PET-MAD-S 1.6 (machine-learned potential) gives Ga5N3Se3 (No. 25) a Voigt–Reuss–Hill shear modulus of 58.10 GPa, an E_VRH of 145.3 GPa, a Voigt-Reuss-Hill Poisson ratio ν_VRH of 0.250, a polycrystalline longitudinal sound velocity of 5.473 km/s, a speed of sound (shear waves, polycrystal) of 3.159 km/s and a Debye temperature from elastic constants of 412.0 K.
DFT-r2SCAN predicts that Ir7Hg (No. 225) (on the lattice of Ir7In) has a Voigt–Reuss–Hill shear modulus of 166.2 GPa, an E_VRH of 428.6 GPa, a C11 of 505.2 GPa, a C12 of 255.5 GPa, a C44 of 201.4 GPa and a Voigt-Reuss-Hill Poisson ratio ν_VRH of 0.289.
r2SCAN+D3(BJ) gives AsS2 (P21) a Voigt–Reuss–Hill shear modulus of 12.00 GPa, an E_VRH of 29.19 GPa and a Voigt-Reuss-Hill Poisson ratio ν_VRH of 0.216.
MACE-MPA-0 (machine-learned potential) predicts that PtPd2Cu9 (No. 139) (I4/mmm order with 67% unlike pairs) has a Voigt–Reuss–Hill shear modulus of 57.40 GPa, an E_VRH of 152.3 GPa, a highest zone-center phonon frequency of the computed cell of 235.5 cm^-1, an energy relative to the ordered P4/mmm structure of -2.539 meV per atom, a Voigt-Reuss-Hill Poisson ratio ν_VRH of 0.327 and a polycrystalline longitudinal sound velocity of 4.613 km/s.
MACE-MPA-0 (machine-learned potential) gives SrB2PbS6 (No. 148) a Voigt–Reuss–Hill shear modulus of 9.67 GPa, an E_VRH of 26.47 GPa, a C11 of 52.00 GPa, a C12 of 27.45 GPa, a C13 of 28.11 GPa and a C33 of 36.67 GPa.
Stillinger-Weber (force field) predicts that ordered Hg0.75Zn0.25Te (No. 7) has a Voigt–Reuss–Hill shear modulus of 15.83 GPa, an E_VRH of 42.51 GPa, a highest zone-center phonon frequency of the computed cell of 256.7 cm^-1, an energy relative to the ordered I-42m structure of 1.853 meV per atom, a Voigt-Reuss-Hill Poisson ratio ν_VRH of 0.343 and a polycrystalline longitudinal sound velocity of 2.955 km/s.
PET-OMAD-S (machine-learned potential) predicts that Ag5In4 (No. 139) has a Voigt–Reuss–Hill shear modulus of 6.64 GPa, an E_VRH of 19.35 GPa, a Voigt-Reuss-Hill Poisson ratio ν_VRH of 0.456, a polycrystalline longitudinal sound velocity of 2.942 km/s, a speed of sound (shear waves, polycrystal) of 0.834 km/s and a Debye temperature from elastic constants of 105.6 K.
SevenNet-0+D3(BJ) (machine-learned potential) predicts that NaAlTe2 (No. 164) has a Voigt–Reuss–Hill shear modulus of 19.01 GPa, an E_VRH of 50.24 GPa, a C11 of 67.66 GPa, a C12 of 35.70 GPa, a C13 of 32.47 GPa and a C33 of 87.87 GPa.